Computed values

Task: estimate the DFT (r2SCAN) result for an O atom (bonded to 1 In, 1 Ga and 1 Zn at 1.80 to 2.19 Å) in a-InGaZnO4 (cooling rate 3 K/ps) (quenched structure 4, no defects) (remark: such values missed their lab check; a learned potential made the glass).
Answer: quadrupole coupling C_Q of ¹⁷O -4.20 MHz and field-gradient asymmetry η 0.63